First-principles data

Crystal & Space group & Method & Result \\
\hline
KCaBN2 & I-4m2 & GGA-PBEsol & harmonic average of the effective mass of holes over crystal directions 3.230 m_0 \\
IrWO$_{4}$ & I4$_{1}$md & r²SCAN & crystallographic density D$_{x}$ 11.01 g/cm3; mean distance to the closest neighbouring atom 1.959 Å; a 6.472 Å; c lattice constant 6.340 Å; avg. distance from Ir to its 6 NNs 2.032 Å; avg. distance from W to its 6 NNs 1.984 Å \\